DFT results

triclinic Be6PbGe5P12 (P1, no. 1) was studied in r²SCAN, where its energy of formation equals -0.29 eV/atom.